First-principles data

Formula	Symmetry	Case	Method	Remark	Result
Si (silicon)	-	substitutional niobium, charge 0, spin 1/2, about D2d symmetry, nucleus: Si with 3 Si at 2.34 to 2.35 Å and 1 Nb at 2.51 Å, 2.51 Å from the atom with the most spin, mean of 4 alike	DD-PBE0 on HSE06 geometries	-	spin-up minus spin-down electron count in the atom's Voronoi cell 0.019 electrons
amorphous In-Zn oxide (In:Zn = 1:1)	-	O atom (bonded to 3 In and 1 Zn at 2.04 to 2.15 Å), defect-free, quenched sample 1	HSE06 on r²SCAN geometries	such values missed their lab check; a learned potential made the glass	electric quadrupole coupling constant C_Q of the O-17 nucleus 1.14 MHz
amorphous-phase InGaZnO4	-	O atom (bonded to 1 In, 1 Ga and 1 Zn; 3.07 Å from the defect) at an O vacancy holding one H (charge +1; as H on metal; the missing O was bonded to 2 In and 1 Zn; nearest metals In at 2.0 Å, In at 2.2 Å, Zn at 2.6 Å, Ga at 3.4 Å and Ga at 3.6 Å)	LAK on r²SCAN geometries	such values missed their lab check; a learned potential made the glass; includes a lasting rearrangement of the glass	electric quadrupole coupling constant C_Q of the O-17 nucleus 4.63 MHz
an adlayer of C6H6 on Mo(321)	-	1.11 nm² cell	r²SCAN+rVV10//rev-vdW-DF2	not checked against measurements	average binding energy per adsorbate at 0.9 per nm², with negative meaning bound -2.82 eV; average binding energy per adsorbate at 1.8 per nm², with negative meaning bound -2.77 eV; average binding energy per adsorbate at 2.7 per nm², with negative meaning bound -2.31 eV; average binding energy per adsorbate at 3.6 per nm², with negative meaning bound -1.72 eV
beta-Ga2O3	C2/m	N on O's site, on the O site with 4 Ga neighbours at a mean 2.01 Å, net spin 1 μB at charge 0 and 0 μB at charge -1, in a metastable form at charge 0	r²SCAN	the host also self-traps holes; such energies were too low in their lab check	Franck-Condon photoionization energy for hole release from charge 0 2.29 eV
amorphous SiO2 surface with OH at an areal density of 4.1 nm⁻²	-	C atom (in C3H7AlO; bonded to 3 H and C; one of 2 alike) of the adsorbed product of the step O-H* + O-AlMe(OiPr)* → (O)2Al(OiPr)* + CH4 (earlier: AlMe2(OiPr) monomer binds at O-H and loses Me as CH4), coverage = 0.69/nm2	r²SCAN ΔSCF on r²SCAN+rVV10 geometries	not checked against measurements; one small patch, and a learned potential made the glass; the surface is metastable, as it has a lower form; the product may have lower forms	C 1s core-level shift with respect to C bound to 3 H and one C in gas-phase dimethylaluminum isopropoxide (DMAI) 0.42 eV; initial-state part of the C 1s shift (relative to C bonded to 3 H and C in gaseous AlMe2(OiPr)) 0.84 eV; final-state (screening) part of the C 1s shift (relative to C bonded to 3 H and C in gaseous AlMe2(OiPr)) -0.42 eV
dissociative electron attachment to gas-phase ReO2Cl2 yielding O⁻ and ReOCl2	-	-	r²SCAN-D4//ωB97X-D3(BJ)	not checked against measurements	0 K thermochemical limit for the reaction 4.57 eV
gas-phase reaction Mo(NEtMe)6 + H2O → Mo(NEtMe)5(OH) + HNEtMe	-	-	ωB97M(2)//PBE0-D3(BJ)	not checked against measurements	ΔH(298 K) of reaction -29.9 kJ mol⁻¹
polar orthorhombic (Pca21) HfO2 with La on 6.25% of the cation sites and Nb on 6.25% of the cation sites	-	stress-free, one quasi-random Hf28La2Nb2O64 cell, uniform polarization reversal through the tetragonal structure	HSE06 on r²SCAN+rVV10 geometries	not checked against measurements; the tetragonal structure is distorted	polarization reversal barrier 46.8 meV per formula unit
non-crystalline SiCN hydrogenated to 21 at.% H (cell formula Si46N32C26H28)	-	reaction Si-N + HF → Si-F + H-N of one molecule with one Si-N bond, at one 1.77 Å bond picked for a low transition state, with the attacked Si bonded to 1 H and 3 N, and the leaving N to 3 Si at angles of 113° and 116° to the bond, at the transition state	r²SCAN+rVV10	the glass is a bond-switching model	atoms-in-molecules (AIM) charge on the Si undergoing attack 2.98 e; Bader charge q(N) of the leaving atom -2.12 e; net atomic charge of the molecule's F from Bader analysis -0.82 e; Bader charge of the transferred hydrogen 0.55 e
gas-phase formation of SiCl2(CH3)2 and CH4 from SiCl(CH3)3 and HCl by protonolysis	-	-	r²SCAN-D4//ωB97X-D3(BJ)	-	molar reaction enthalpy Δ_rH at T = 298 K -103.5 kJ mol⁻¹
loss of one H atom from a ligand of adsorbed Rh(acac)2 yielding Rh(CH3C(O)CHC(CH2)O)(acac)* and H* on Rh(211)	-	acac: acetylacetonate	harmonic transition-state theory on optB88-vdW//rev-vdW-DF2	the same calculation in rev-vdW-DF2 missed its lab check on barriers	log10 k_fwd (s⁻¹) at 200 °C 8.1; log10 k_fwd (s⁻¹) at 300 °C 8.5; log10 k_fwd (s⁻¹) at 400 °C 8.8; log10 of the reverse rate coefficient in s⁻¹ per surface site at 300 °C, for unit coverages of the reacting species 5.0